Calculations on the (001) surface of Ti3Cu2Al4 in C2/m (20.3 Å film) with PBEsol yield an E_surf of 1.8 J/m2.